Computed values

SiC3 (P-6m2, #187); PBE+D3(BJ)+SOC; atomic volume 12.3 Å3/atom
Be3MnAu3Ag (R3); PBEsol; heat of formation -0.02 eV atom⁻¹
Mo2SeTe3 (P-3m1, #164), ordered, space group P-3m1, 20% unlike pairs; rev-vdW-DF2; a-axis length 3.486 Å; unit cell dimension c 27.70 Å; mass per unit volume 7.445 g/cm³; mean NN distance 2.677 Å
AuAg9In2 (Cmmm), +0.8% uniaxial strain along [100]; PET-MAD-S 1.6 (machine-learned potential); strain energy Es 0.239 meV/atom; uniaxial stress σ (positive in tension) 0.520 GPa